Simulation summary

We ran LDA on Mn2AsCl in P4mm, #99 (+2.4% biaxial (001) strain at constant perpendicular cell length) and found that its net magnetic moment μ is 0.00 μB/atom.
When InScO3 in C2/m, #12 is calculated with PBEsol, the directionally averaged hole effective mass (harmonic mean) is 2.696 m_e.
When 1T-SnSSe is calculated with PET-MAD-S 1.6+D3(BJ) (machine-learned potential), the stiffness matrix element C44 is 10.40 GPa.
When InSc4AlSb6 in Cm, #8 is calculated with PBE, the V/N is 35.3 Å^3/atom.